Computed values

MnLiRb2H6 [P-3m1] by r2SCAN meta-GGA -> 4p orbital population per Rb atom (occupied states) 6.0, normalized first moment of the occupied Rb 4p projected density of states about the VBM -12.11 eV, 3d orbital population per Mn atom (occupied states) 5.8, normalized first moment of the occupied Mn 3d projected density of states about the VBM -2.44 eV, 1s orbital population per H atom (occupied states) 1.4, normalized first moment of the occupied H 1s projected density of states about the VBM -3.67 eV
ordered CdTe0.5Se0.5 [I-42d] by r2SCAN+rVV10 -> 4p orbital population per Se atom (occupied states) 5.2, normalized first moment of the occupied Se 4p projected density of states about the VBM -2.28 eV
CsLiAmO3 [Cmcm] by r2SCAN meta-GGA -> 5p orbital population per Cs atom (occupied states) 5.9, occupied Cs 5p band center relative to the Fermi level -8.95 eV, 6d orbital population per Am atom (occupied states) 1.4, occupied Am 6d band center relative to the Fermi level -4.03 eV, 5f orbital population per Am atom (occupied states) 6.0, occupied Am 5f band center relative to the Fermi level -1.55 eV
La6Sb2AsSe3 [C2/m] by r2SCAN+rVV10 -> 5d orbital population per La atom (occupied states) 2.0, 4f orbital population per La atom (occupied states) 0.2, occupied La 4f band center relative to the Fermi level -2.18 eV, 5s orbital population per Sb atom (occupied states) 1.4, occupied Sb 5s band center relative to the Fermi level -9.22 eV, 5p orbital population per Sb atom (occupied states) 3.7
BaSc2P2 [I4/mmm] by r2SCAN+rVV10 -> 5p orbital population per Ba atom (occupied states) 6.0, occupied Ba 5p band center relative to the Fermi level -14.36 eV, 3d orbital population per Sc atom (occupied states) 1.9, occupied Sc 3d band center relative to the Fermi level -2.29 eV, 3p orbital population per P atom (occupied states) 4.3, occupied P 3p band center relative to the Fermi level -3.15 eV
Zn10Co3 [Fmm2] by r2SCAN meta-GGA -> 3d orbital population per Co atom (occupied states) 8.0, occupied Co 3d band center relative to the Fermi level -2.25 eV, 3d orbital population per Zn atom (occupied states) 10, occupied Zn 3d band center relative to the Fermi level -7.72 eV
In7Sc [Fm-3m] by r2SCAN meta-GGA -> 3d orbital population per Sc atom (occupied states) 1.8, occupied Sc 3d band center relative to the Fermi level -1.61 eV, 5s orbital population per In atom (occupied states) 1.2, occupied In 5s band center relative to the Fermi level -4.85 eV, 5p orbital population per In atom (occupied states) 1.9, occupied In 5p band center relative to the Fermi level -3.59 eV
CuRhCaGe2 [I-4m2] by r2SCAN meta-GGA -> 4p orbital population per Ge atom (occupied states) 3.2, occupied Ge 4p band center relative to the Fermi level -3.37 eV
PuAgNaSe3 [Cmcm] by r2SCAN+rVV10 -> 4d orbital population per Ag atom (occupied states) 9.7, normalized first moment of the occupied Ag 4d projected density of states about the VBM -4.15 eV, 6d orbital population per Pu atom (occupied states) 2.5, 5f orbital population per Pu atom (occupied states) 5.1, normalized first moment of the occupied Pu 5f projected density of states about the VBM -1.44 eV, 4p orbital population per Se atom (occupied states) 4.6
CrCu3F8 [C2] by r2SCAN+U -> 3d orbital population per Cu atom (occupied states) 9.4, occupied Cu 3d band center relative to the Fermi level -3.52 eV, 3d orbital population per Cr atom (occupied states) 3.9, occupied Cr 3d band center relative to the Fermi level -3.83 eV, 2p orbital population per F atom (occupied states) 5.7, occupied F 2p band center relative to the Fermi level -5.69 eV
InFeSr2O5 [Cmc2_1] by r2SCAN+U -> 3d orbital population per Fe atom (occupied states) 5.7, normalized first moment of the occupied Fe 3d projected density of states about the VBM -4.91 eV, 5s orbital population per In atom (occupied states) 0.6, normalized first moment of the occupied In 5s projected density of states about the VBM -4.47 eV, 5p orbital population per In atom (occupied states) 0.7, normalized first moment of the occupied In 5p projected density of states about the VBM -2.63 eV
VSr3O6 [Cmc2_1] by r2SCAN meta-GGA -> 3d orbital population per V atom (occupied states) 3.0, normalized first moment of the occupied V 3d projected density of states about the VBM -3.69 eV, 2p orbital population per O atom (occupied states) 5.0, normalized first moment of the occupied O 2p projected density of states about the VBM -2.01 eV
C6H18Cl2N18O4Zn [P3] by r2SCAN+rVV10 -> 2p orbital population per N atom (occupied states) 3.6, normalized first moment of the occupied N 2p projected density of states about the VBM -5.11 eV, 1s orbital population per H atom (occupied states) 0.5, normalized first moment of the occupied H 1s projected density of states about the VBM -7.28 eV, 3p orbital population per Cl atom (occupied states) 3.5, normalized first moment of the occupied Cl 3p projected density of states about the VBM -2.32 eV
GaZnCa3 [Cmcm] by r2SCAN meta-GGA -> 3d orbital population per Zn atom (occupied states) 10, occupied Zn 3d band center relative to the Fermi level -7.23 eV, 4s orbital population per Ga atom (occupied states) 1.7, occupied Ga 4s band center relative to the Fermi level -5.73 eV, 4p orbital population per Ga atom (occupied states) 3.6, occupied Ga 4p band center relative to the Fermi level -1.17 eV
Sr2MnNi3Ge4 [P-4m2] by r2SCAN meta-GGA -> 4p orbital population per Ge atom (occupied states) 3.3, occupied Ge 4p band center relative to the Fermi level -2.83 eV
RuTaLa [P4/nmm] by r2SCAN meta-GGA -> 5d orbital population per La atom (occupied states) 2.3, occupied La 5d band center relative to the Fermi level -1.72 eV, 4f orbital population per La atom (occupied states) 0.1, occupied La 4f band center relative to the Fermi level -1.57 eV, 5d orbital population per Ta atom (occupied states) 3.8, occupied Ta 5d band center relative to the Fermi level -2.48 eV
Ir2Zr [I4_1/amd] by r2SCAN meta-GGA -> 4d orbital population per Zr atom (occupied states) 3.0, occupied Zr 4d band center relative to the Fermi level -3.01 eV, 5d orbital population per Ir atom (occupied states) 7.9, occupied Ir 5d band center relative to the Fermi level -2.92 eV
NdNi2As2 [I4/mmm] by r2SCAN meta-GGA -> 5d orbital population per Nd atom (occupied states) 2.4, occupied Nd 5d band center relative to the Fermi level -3.09 eV, 3d orbital population per Ni atom (occupied states) 8.9, occupied Ni 3d band center relative to the Fermi level -2.13 eV, 4s orbital population per As atom (occupied states) 1.6, occupied As 4s band center relative to the Fermi level -12.30 eV
Sr8In2Ge [C2/m] by r2SCAN meta-GGA -> 5s orbital population per In atom (occupied states) 1.6, occupied In 5s band center relative to the Fermi level -5.18 eV, 5p orbital population per In atom (occupied states) 3.8, occupied In 5p band center relative to the Fermi level -1.01 eV, 4s orbital population per Ge atom (occupied states) 1.8, occupied Ge 4s band center relative to the Fermi level -7.84 eV
NaZn(OH)3 (sodium zinc trihydroxide) [P4_2bc] by r2SCAN meta-GGA -> 3d orbital population per Zn atom (occupied states) 9.9, normalized first moment of the occupied Zn 3d projected density of states about the VBM -3.62 eV, 2p orbital population per O atom (occupied states) 5.2, normalized first moment of the occupied O 2p projected density of states about the VBM -2.32 eV, 1s orbital population per H atom (occupied states) 0.3, normalized first moment of the occupied H 1s projected density of states about the VBM -5.23 eV
In2AgSc3 [P4/mmm] by r2SCAN meta-GGA -> 3d orbital population per Sc atom (occupied states) 1.9, occupied Sc 3d band center relative to the Fermi level -1.61 eV, 4d orbital population per Ag atom (occupied states) 9.7, occupied Ag 4d band center relative to the Fermi level -5.37 eV, 5s orbital population per In atom (occupied states) 1.2, occupied In 5s band center relative to the Fermi level -5.97 eV
Ru5Sc6 [Immm] by r2SCAN meta-GGA -> 3d orbital population per Sc atom (occupied states) 1.8, occupied Sc 3d band center relative to the Fermi level -1.87 eV, 4d orbital population per Ru atom (occupied states) 7.6, occupied Ru 4d band center relative to the Fermi level -1.82 eV
DyLi3Sb2 [P-3m1] by r2SCAN meta-GGA -> 5d orbital population per Dy atom (occupied states) 2.0, 5s orbital population per Sb atom (occupied states) 1.6, occupied Sb 5s band center relative to the Fermi level -9.51 eV, 5p orbital population per Sb atom (occupied states) 4.4, occupied Sb 5p band center relative to the Fermi level -2.64 eV
Na3AsSO3·7H2O [P2_1] by r2SCAN meta-GGA -> 1s orbital population per H atom (occupied states) 0.4, normalized first moment of the occupied H 1s projected density of states about the VBM -7.04 eV, 4s orbital population per As atom (occupied states) 0.7, normalized first moment of the occupied As 4s projected density of states about the VBM -8.95 eV, 4p orbital population per As atom (occupied states) 1.6, normalized first moment of the occupied As 4p projected density of states about the VBM -5.04 eV
Ru4YSb12 [Im-3] by r2SCAN meta-GGA -> 5p orbital population per Sb atom (occupied states) 3.2, occupied Sb 5p band center relative to the Fermi level -2.79 eV
ZrSn2 [Fddd] by r2SCAN meta-GGA -> 4d orbital population per Zr atom (occupied states) 3.3, occupied Zr 4d band center relative to the Fermi level -1.80 eV, 5s orbital population per Sn atom (occupied states) 1.4, occupied Sn 5s band center relative to the Fermi level -7.35 eV, 5p orbital population per Sn atom (occupied states) 2.6, occupied Sn 5p band center relative to the Fermi level -3.11 eV
SrAu2Se2 [I41/amd] by r2SCAN+rVV10 -> 5d orbital population per Au atom (occupied states) 9.6, normalized first moment of the occupied Au 5d projected density of states about the VBM -3.02 eV, 4p orbital population per Se atom (occupied states) 4.9, normalized first moment of the occupied Se 4p projected density of states about the VBM -2.75 eV
C6H2N10O10 [P2_1/c] by r2SCAN+rVV10 -> 2p orbital population per N atom (occupied states) 2.7, normalized first moment of the occupied N 2p projected density of states about the VBM -5.14 eV
AlGa2Y2 [C2/m] by r2SCAN meta-GGA -> 3p orbital population per Al atom (occupied states) 2.1, occupied Al 3p band center relative to the Fermi level -3.36 eV
Au2MnZr6 [P-62m] by r2SCAN meta-GGA -> 4d orbital population per Zr atom (occupied states) 3.1, occupied Zr 4d band center relative to the Fermi level -1.55 eV, 3d orbital population per Mn atom (occupied states) 5.9, occupied Mn 3d band center relative to the Fermi level -2.09 eV, 5d orbital population per Au atom (occupied states) 9.5, occupied Au 5d band center relative to the Fermi level -5.27 eV
VMn2Te4 [C2/m] by r2SCAN meta-GGA -> 3d orbital population per Mn atom (occupied states) 5.4, occupied Mn 3d band center relative to the Fermi level -3.73 eV, 3d orbital population per V atom (occupied states) 3.9, occupied V 3d band center relative to the Fermi level -1.54 eV, 5s orbital population per Te atom (occupied states) 1.9, occupied Te 5s band center relative to the Fermi level -11.48 eV
Gd7LuO12 [I212121] by r2SCAN meta-GGA -> 5d orbital population per Gd atom (occupied states) 1.2, normalized first moment of the occupied Gd 5d projected density of states about the VBM -2.15 eV, 4f orbital population per Gd atom (occupied states) 7.1, normalized first moment of the occupied Gd 4f projected density of states about the VBM -1.96 eV, 5d orbital population per Lu atom (occupied states) 1.2, normalized first moment of the occupied Lu 5d projected density of states about the VBM -2.12 eV